Crystal  Space group  Case  Method  Remark  Result  measured
(0001)-oriented Si$_3$O$_3$(PO$_4$)$_2$ surface  No. 165  -  r2SCAN+rVV10  -  IP 9.8 eV  -
Mn$_3$Ni$_3$Al$_2$  No. 160  -  r2SCAN  -  mass per unit volume 6.59 g cm⁻³; energy relative to competing phases 28 meV per atom; energy of cohesion 4.25 eV/atom; DOS(E$_F$) 0.67 per eV per atom  -
BCN  No. 9  -  r2SCAN  -  enthalpy of formation -0.8 eV/atom  -
Zn$_4$Fe$_2$O$_7$  No. 11  -  r2SCAN+U, with faces that a learned potential relaxed and DFT didn't  -  5 nm particle formation energy from slabs optimized with a machine learning potential rather than DFT -1.455 eV/atom  -
Nb$_{29}$Se$_6$S$_4$  No. 12  -  r2SCAN  -  K$_0$ 88 GPa  -
Ti$_2$GeO$_6$  No. 72  -  HSE06  -  calculated energy gap 5.7 eV  -
TaIr$_2$AlSb$_2$  No. 122  -  r2SCAN+rVV10  -  mass per unit volume 11.96 g cm⁻³; energy relative to competing phases 73 meV per atom; energy of cohesion 6.05 eV/atom; DOS(E$_F$) 0.01 per eV per atom  -
(11$\bar{2}$4)-oriented BaPtSb surface  No. 194  -  r2SCAN  -  work function Φ 3.5 eV  -
La$_4$IrCu$_2$Si$_3$HCl  No. 160  -  r2SCAN  -  largest atom-resolved magnetic moment 0.14 Bohr magnetons; J$_s$ 0.02 T; spin polarization ratio at the Fermi energy (absolute value) 22 %; energy advantage of parallel spin alignment over the best alternative arrangement 19.2 meV per magnetic atom  -
NaLa$_6$O$_9$  No. 166  -  r2SCAN  -  mass per unit volume 5.81 g cm⁻³; energy relative to competing phases 68 meV per atom; energy of cohesion 6.52 eV/atom; DOS(E$_F$) 0.07 per eV per atom  -
MgZnS$_2$  No. 160  -  HSE06  -  calculated minimum direct band gap 3.58 eV; mass per unit volume 2.99 g cm⁻³  -
CoNi$_2$  No. 194  -  r2SCAN  -  K$_0$ 220 GPa  -
La$_{15}$MoO$_{16}$Se$_4$S$_8$  No. 25  -  r2SCAN  -  enthalpy of formation -3.0 eV/atom  -
Ti$_3$O$_3$(AsO$_4$)$_2$  No. 15  -  HSE06  -  net magnetization 0.0 Bohr magnetons per atom  -
(10$\bar{1}$0)-oriented Ge$_6$AsN$_7$ surface  No. 159  -  r2SCAN  -  VBM depth below vacuum (semi-local functional) 5.41 eV; electron affinity (semilocal DFT) 3.42 eV  -
Li$_3$MgBeAl$_7$Sb$_4$Te$_8$  No. 1  -  r2SCAN+rVV10  -  elastic shear modulus 19 GPa; tensile modulus 49 GPa  -
Zn$_4$Be$_3$H$_4$Te$_5$  No. 5  -  G0W0 with spin-orbit coupling  -  calculated energy gap 3.3 eV  -
AcSi2  P6/mmm  -  r2SCAN+rVV10  -  net magnetization 0.0 Bohr magnetons per atom  -
Rb$_2$Pd$_3$Se$_4$  No. 69  Vac$_\text{Se}$ (q = 0)  r2SCAN with the RPA's correction  -  Se vacancy formation energy with RPA correction 2.36 eV  -
Cu$_2$BeSiTe$_4$  No. 82  -  HSE06  -  calculated energy gap 1.4 eV  -
NaH$_2$PO$_4$  No. 14  -  PET-MAD corrected by r2SCAN, by classical dynamics  an upper limit  base-10 logarithm of the sodium tracer diffusivity D* (or its upper bound) at 600 K and 2% vacancies on the Na sublattice, by MD using a DFT-corrected machine-learning potential -7.15 cm²/s; logarithm of the sodium ion conductivity (or its upper limit) at 600 K with 2% vacancies on the sodium sublattice -2.60 log₁₀ of S/cm  -
(2 0 1)-oriented Li$_7$TlGa$_8$Te$_{16}$ surface  No. 81  -  r2SCAN  -  surface energy 0.3 J/m2  -
Li$_3$InV$_2$O$_8$  No. 146  -  r2SCAN  -  mean atomic volume 13 Å^3/atom  -
Cd$_2$SnGeN$_4$  No. 7  -  r2SCAN+rVV10  -  mean atomic volume 14 Å^3/atom  -
K$_2$Mg$_3$Mo$_6$O$_{16}$  No. 164  -  r2SCAN  -  area-averaged γ of the equilibrium crystal shape (ECS) 0.75 J/m2; largest {hkl} Wulff area fraction 56 %; flatness of the Wulff polyhedron 3.16; elongation of the Wulff polyhedron 1  -
(1 0 0)-oriented Ba$_2$Sr$_2$Hf$_3$Nb$_4$O$_{15}$ surface  No. 123  -  r2SCAN  -  surface energy 1.3 J/m2  -
(1 0 0)-oriented WNiPt surface  No. 15  spin-paired calculation  r2SCAN  -  work function Φ 5.2 eV  -
orthorhombic KH$_2$PO$_4$  -  -  r2SCAN  -  mass per unit volume 2.33 g cm⁻³; energy relative to competing phases -23 meV per atom; energy of cohesion 4.50 eV/atom  KH2PO4 (I-42d): density = 2.34 g/cm³ (single crystal, 293 K)
SrGeO3  Ia-3  -  PBEsol  -  net magnetization 0.0 Bohr magnetons per atom  -
Pb$_3$MgS$_4$  No. 166  -  r2SCAN+rVV10  -  mass per unit volume 6.69 g cm⁻³; energy relative to competing phases 52 meV per atom; energy of cohesion 3.80 eV/atom  -
In$_4$As$_3$P  No. 215  -  r2SCAN+rVV10  -  mass per unit volume 5.41 g cm⁻³; energy relative to competing phases 3 meV per atom; energy of cohesion 3.27 eV/atom  -
Nb4SeS7  P-3m1  -  r2SCAN+rVV10  the magnetic order is undecided  largest atom-resolved magnetic moment 0.42 Bohr magnetons; J$_s$ 0.00 T; spin polarization ratio at the Fermi energy (absolute value) 0.00 %; energy advantage of parallel spin alignment over the best alternative arrangement -2 meV per magnetic atom  -